Calculated properties

Compound, Case, Theory, Remark, Result
reaction Ir(MeCp)(cod)* → Ir(cyclo[C(CH2)CHCHCHCH])(cod)* + H* on Ir(111) precovered with 7.4 O per nm², "1.61 nm² cell, cod: 1,5-cyclooctadiene", harmonic transition-state theory on rev-vdW-DF2, "this method missed its lab check on clean surfaces' barriers; includes a transfer of charge that depends on the cell, and is probably overstated; may be too fast, as any rise to the separated fragments isn't counted", log10 of the forward rate constant in s⁻¹ (200 °C) 2.2; log10 of the forward rate constant in s⁻¹ (300 °C) 3.9; log10 of the forward rate constant in s⁻¹ (400 °C) 5.0
scission of surface-bound (CH₃)₂NNH₂ into surface-bound N(CH₃)₂ and NH₂ on Mo(110) predosed with I to 5.3 atoms/nm², simulation cell of 1.12 nm² in the surface plane, harmonic transition-state theory on RPBE//rev-vdW-DF2, "the barrier may be too high, as the path starts above the reactants' lowest state; the layer rearranges into a higher form than its reference, and a lower one may exist; may be too fast, as any rise to the separated fragments isn't counted; the reactant is unbound in this method, so this means little", log10 of the forward rate constant in s⁻¹ (200 °C) -0.3; log10 of the forward rate constant in s⁻¹ (300 °C) 1.9; log10 of the forward rate constant in s⁻¹ (400 °C) 3.4
"*CH₃OH → *CH₃O + *H on CH₂CHCH₂*-precovered Rh(211), 2.8 CH₂CHCH₂* nm⁻²", simulation cell of 1.07 nm² in the surface plane, harmonic transition-state theory on rev-vdW-DF2, this method missed its lab check on clean surfaces' barriers, "log10 of the forward rate constant in s⁻¹ (200 °C) 7.1; log10 of the forward rate constant in s⁻¹ (300 °C) 8.1; log10 of the forward rate constant in s⁻¹ (400 °C) 8.8; log10 of the backward rate constant in s⁻¹ (300 °C, per site at unit coverages) 5.0"
dissociation of adsorbed Ru(dmpd)2 into adsorbed Ru(CH₃C(CH)CHC(CH₂)CH₃)(dmpd) and adsorbed H on Ru(10-15) carrying 5.9 preadsorbed NH per nm², "1.69 nm² cell, dmpd: 2,4-dimethylpentadienyl", harmonic transition-state theory on r²SCAN+rVV10//rev-vdW-DF2, "the same calculation in rev-vdW-DF2 missed its lab check on clean surfaces' barriers; the layer rearranges into a higher form than its reference, and a lower one may exist; the search may have missed a lower arrangement of the layer; may be too fast, as any rise to the separated fragments isn't counted", "log10 of the forward rate constant in s⁻¹ (200 °C) 11.7; log10 of the forward rate constant in s⁻¹ (300 °C) 11.9; log10 of the forward rate constant in s⁻¹ (400 °C) 12.1; log10 of the reaction probability per collision from the gas (300 °C, if the layer doesn't block it) 0.0"
reaction Ni(tmeda)Cl2* → Ni(CH3N(CH2)CH2CH2N(CH3)CH3)Cl2* + H* on Al/Ni-terminated NiAl(110) precovered with 5.5 C2H5 per nm², "1.64 nm² cell, tmeda: tetramethylethylenediamine", harmonic transition-state theory on r²SCAN+rVV10//rev-vdW-DF2, "the same calculation in rev-vdW-DF2 missed its lab check on clean surfaces' barriers; the layer has a lower arrangement that the search missed; the search may have missed a lower arrangement of the layer; the barrier may be too low, as DFT didn't follow the whole path; may be too fast, as any rise to the separated fragments isn't counted; may be bound too weakly, as this method favours another spin", "log10 of the forward rate constant in s⁻¹ (200 °C) -4.8; log10 of the forward rate constant in s⁻¹ (300 °C) -1.7; log10 of the forward rate constant in s⁻¹ (400 °C) 0.5; log10 of the reaction probability per collision from the gas (300 °C, if the layer doesn't block it) -13.0"
PH₃* → PH₂* + H* on Al/Ru-terminated RuAl(110), -, harmonic transition-state theory on rev-vdW-DF2, this method missed its lab check on barriers; the saddle is mainly another motion than the bond's breaking, "log10 of the forward rate constant in s⁻¹ (200 °C) 11.2; log10 of the forward rate constant in s⁻¹ (300 °C) 11.3; log10 of the forward rate constant in s⁻¹ (400 °C) 11.4; log10 of the backward rate constant in s⁻¹ (300 °C, per site at unit coverages) 3.1; log10 of the reaction probability per collision from the gas (300 °C) 0.0"
reaction Si3H8* → SiH3SiH2* + SiH3* on Ni-terminated δ-Ni2Si(100) (axes b < a < c) precovered with 2.9 PF3 per nm², simulation cell of 1.05 nm² in the surface plane, harmonic transition-state theory on rev-vdW-DF2, "this method missed its lab check on clean surfaces' barriers; the layer rearranges into a higher form than its reference, and a lower one may exist; an adsorbate has partly split; it may split as it lands; the barrier may be too low, as DFT didn't follow the whole path", log10 of the forward rate constant in s⁻¹ (200 °C) 9.1; log10 of the forward rate constant in s⁻¹ (300 °C) 9.7; log10 of the forward rate constant in s⁻¹ (400 °C) 10.1
reaction AlCpI* → Al(Cp)* + I* on Al/Ir-terminated IrAl(110), -, harmonic transition-state theory on RPBE//rev-vdW-DF2, "an adsorbate's ring lies on the surface, and has nearly left its metal; the saddle has no imaginary mode on a rigid slab; close to its periodic image, so may depend on the cell's size", log10 of the forward rate constant in s⁻¹ (200 °C) 2.0; log10 of the forward rate constant in s⁻¹ (300 °C) 3.8; log10 of the forward rate constant in s⁻¹ (400 °C) 5.0